Calculated properties

At the r2SCAN+U shifted to the HSE06 gap level, Ca2LaMoO6 [P21/c] shows a refractive index n for 589 nm light polarised at 47° to the c axis of 1.89, a b-axis refractive index at 589 nm of 2.04 and a principal refractive index at 589 nm (13° from a) of 2.22.
At the r2SCAN+rVV10 shifted to the HSE06 gap level, Cd₂ThBa₂Sb₄ [No. 12] shows a refractive index n for 589 nm light polarised at 33° to the c axis of 3.86, a principal refractive index at 589 nm (53° from a) of 4.22 and a b-axis refractive index at 589 nm of 4.84.